DFT results

Al2BAs3 (space group P3m1) (+3.6% shear strain between [1-100] and [0001]) was studied in HSE06@PBE, where its calculated E_gap equals 1.1 eV.
Within GGA-PBEsol, Au3Pb intermetallic (space group Pm-3m) is found to have a calculated E_gap of 0.0 eV.
Within MEAM (force field), PtCu3 intermetallic (space group Pm-3m) (+2.4% uniaxial strain along [001], other dimensions held) is found to have a lowest optical phonon frequency at Γ (imaginary shown as negative) of 98.17 cm⁻¹.
Within GGA-PBEsol, gallium aluminum nitride (GaAl2N3) (space group I4/mmm) (-0.75% biaxial strain in the (100) plane) is found to have a c of 12.26 Å, a crystal density of 5.343 g/cc, a mean NN distance of 2.017 Å, a shortest Ga–neighbor distance in the first coordination shell of 2.050 Å, a longest center-to-vertex distance in the Ga coordination polyhedron of 2.075 Å and a strain perpendicular to the (100) plane of 0.265 %.